DFT results

bare (100) face of TiN, reaction CH3O3S* → CH3O2S* + O* at a full inhibitor layer of methanesulfonic acid (bound by MeSO3H → CH3SO3* + ½ H2; 5.6 per nm²), A = 1.78 nm² per cell / RPBE//r2SCAN+rVV10 (remark: r2SCAN+rVV10 missed its lab check on layers' densities and losses; the products may lie far above their lowest places) / energy of reaction to the adsorbed products: 1.48 eV
amorphous HfO2 with 6.7 OH per nm², reaction C8H18O3P* + H2O → OctPO3H2 + OH* at a full inhibitor layer of octylphosphonic acid (bound by OctPO3H2 + OH* → PC8H17O3* + H* + H2O; 5.0 per nm²), 1.19 nm² cell / r2SCAN+rVV10 (remark: this method missed its lab check on layers' densities and losses; one patch of a glass that a learned potential made; other bonds change too) / energy change of reaction from isolated reactants to adsorbed products: 0.28 eV / ΔE_rxn (separated reactants → separated products): 1.63 eV / ΔE_des (gaseous product): 1.35 eV